Simulation summary

Calculations on Nb1 O6 Zr2 in #164 with r2SCAN yield a formation energy of -3.3 eV/atom.

Calculations on Al2 O12 P3 V1 in #5 with PBE+U yield a volume of 14 Å³/atom.

Calculations on MnS (manganous sulfide) in #194 (at 20 GPa) with LDA yield a net magnetic moment of 0.0 μB/atom.

With r²SCAN+rVV10, we obtain for Si7C6Ge in R3m (at 4 GPa) a volume of 12 Å³/atom.

Calculations on N3 Nb1 Ta1 V1 in #187 (P-6m2 order with 14% unlike pairs) with r2SCAN yield a density of 10.01 g/cm³, a mean distance to the nearest neighbour of 2.162 Å, a lattice constant a of 2.891 Å and a lattice constant c of 16.81 Å.

Calculations on Bi2O2Te (bismuth oxytelluride) in #139 with PET-MAD-S 1.6 (machine-learned potential) yield a lowest optical phonon at the zone centre (negative if imaginary) of 32.51 cm⁻¹.

Calculations on Se1 Te5 Zn6 in #8 with HSEsol yield a calculated band gap of 2.0 eV.

With MACE-MPA-0 (machine-learned potential), we obtain for vacancy-ordered double perovskite cesium chlorostannate a bulk modulus of 9 GPa.

With PBEsol, we obtain for Al1 As2 In2 P1 in #8 (at 4 GPa) a calculated smallest direct gap of 0.758 eV.

With r²SCAN+rVV10, we obtain for Cd1 O2 Sn1 in #129 (at 0.5 GPa) a calculated band gap of 1.0 eV.

With PBEsol, we obtain for Ca1 Mn2 O4 in #88 (remark: not the ground state) a net magnetic moment of 1.1 μB/atom.

With r2SCAN, we obtain for Mn3 O1 Pt1 in #115 (+1.6% uniaxial strain along [110]) a volume of 14 Å³/atom.